At the RPBE level, a nanosheet of Hf₃S₅Se (biaxially strained in plane by +0.75%) shows an electron effective mass of 0.47 m_e.
At the r²SCAN level, half-Heusler hafnium nickel stannide (space group #216) shows an electron effective mass of 0.53 m_e.
At the GGA-PBEsol level, SnSi2O6 (space group C2) (-1% uniaxial strain along [001]) shows an electron effective mass of 0.56 m_e.
According to GGA-PBEsol, vacancy-ordered double perovskite Cs2TeCl6 (space group Fm-3m) (-2% biaxial strain in the (001) plane) has an electron effective mass of 0.59 m_e.
At the GGA-PBE level, Ba2ZrTiO6 (space group Pmm2) shows an electron effective mass of 0.74 m_e.
At the GGA-PBEsol level, HfWO₅ (space group #107) shows an electron effective mass of 0.43 m_e.
At the GGA-PBEsol level, InGaAl₂Sb₄ (space group #25) (at a pressure of 1 GPa) shows an electron effective mass of 0.12 m_e.
At the PBE+D3(BJ) level, H₄ScNF₄ (space group #140) (at a pressure of 2 GPa) (remark: doubtful) shows an electron effective mass of 0.99 m_e.
At the GGA-PBEsol level, cubic caesium germanium iodide (remark: doubtful: the gap is so narrow that the bands may be inverted) shows an electron effective mass of 0.06 m_e.
At the LDA level, Ga8Te2Se3S3 (space group P3m1) shows an electron effective mass of 0.11 m_e.
At the revPBE level, LiAgCO₃ (space group #9) shows an electron effective mass of 0.67 m_e.
Experimentally, ZnS (phase not stated) has an electron mass of 0.28 m_e (300 K). According to GLLB-SC, 10H-ZnS (space group P63mc) has an electron effective mass of 0.20 m_e.
At the RPBE level, MgCdSnGeO₆ (space group #146) shows an electron effective mass of 0.24 m_e.
At the r²SCAN level, InGa₂Al₂P₅ (space group #8) (using the InGa₂Al₂As₅ cell parameters) shows an electron effective mass of 0.12 m_e.
At the GGA-PBE level, In3GaO6 (space group R3) (+2.25% shear strain between [0001] and [11-20]) shows an electron effective mass of 0.15 m_e.
According to LDA, KBiTi2O6 (space group Fm-3m) has an electron effective mass of 0.28 m_e.
At the GGA-PBEsol level, PbZrO₂Se (space group #123) (at a pressure of 2.5 GPa) shows an electron effective mass of 0.13 m_e.
According to r2SCAN+D3(BJ), YPaO4 (space group I41/amd) (+1.5% biaxial strain in the (001) plane) has an electron effective mass of 2.19 m_e.
At the GGA-PBE level, zinc metavanadate (ZnV₂O₆) (space group #5) (ε_[001] = +0.5%, uniaxial) shows an electron effective mass of 3.33 m_e.
At the PBE+D3(BJ) level, MgZnCl₄ (space group #12) (+1.6% biaxial strain parallel to (100), zero out-of-plane strain) shows an electron effective mass of 0.47 m_e.
According to LAK, MgLu2O4 (space group I4/mmm) (remark: doubtful) has an electron effective mass of 0.51 m_e.
According to GGA-PBEsol, PIN (Pb₂InNbO₆) (space group #123) (remark: doubtful) has an electron effective mass of 0.44 m_e.
According to GGA-PBE, Li₂ZnSnSe₄ (space group #82) (+2% (001) biaxial strain) has an electron effective mass of 0.26 m_e.
At the PW91 level, SiGe (space group #6) (remark: doubtful) shows an electron effective mass of 0.13 m_e.
At the r²SCAN level, Cd4SeTe3 (space group Cm) (+2.4% biaxial strain in the (100) plane) shows an electron effective mass of 0.09 m_e.
At the GGA-PBEsol level, Ruddlesden–Popper Li₂La₂Ti₃O₁₀ shows an electron effective mass of 0.58 m_e.
According to r²SCAN, B₂NP (space group #156) has an electron effective mass of 0.41 m_e.
According to r2SCAN+rVV10, WMo3Se2Te6 (space group Imm2) (+2.25% shear strain between [001] and [100]) has an electron effective mass of 0.78 m_e.
According to r2SCAN+rVV10, SnHfO₃ (space group #148) (-3% (0001) biaxial strain) has an electron effective mass of 0.97 m_e.
According to rSCAN, NaTlCl3 (space group Fm-3m) has an electron effective mass of 0.29 m_e.
At the PBE+D3(BJ) level, ReSSe (space group #2) (+1% (001) biaxial strain) shows an electron effective mass of 0.69 m_e.
According to GGA-PBE, La₃YO₆ (space group #148) (-1% (0001) biaxial strain) has an electron effective mass of 0.60 m_e.